Calculated properties

[r2SCAN-L] strontium tin selenide (SrSnSe3) (space group Pm-3m, No. 221): volume = 29.5 A^3/atom
[GFN1-xTB (tight binding)] Pb4 Se3 Sn1 Te2 (space group R3m, No. 160), +1.5% biaxial strain in the (11-20) plane: volume = 27.2 A^3/atom